Simulation summary

CsNa2AuTe2 (cesium sodium gold telluride) in No. 139 / HSE06 hybrid DFT / calculated energy gap: 2.6 eV
Tl2HgSnS4 (thallium mercury tin sulfide) in No. 121 / HSE06 hybrid DFT / calculated energy gap: 1.5 eV
Fr2KYCl6 (francium potassium yttrium chloride) in No. 12 / r2SCAN0 / calculated energy gap: 7.5 eV
CuSi2O5 in Ama2 / r2SCAN+D4 / calculated energy gap: 1.6 eV
chalcopyrite CuInS2 in I-42d / HSE06 hybrid DFT / calculated energy gap: 1.2 eV; vs observed: band gap 1.55 eV (chalcopyrite)
K3NCl6 in No. 143 / HSE06 hybrid DFT / calculated energy gap: 3.8 eV
AgAlTe2 in I-42d / HSE06 hybrid DFT / calculated energy gap: 2.1 eV; vs observed: band gap 2.27 eV
Li2CaGeO4 in I-42m / DD-r2SCANH with spin-orbit coupling / calculated energy gap: 8.0 eV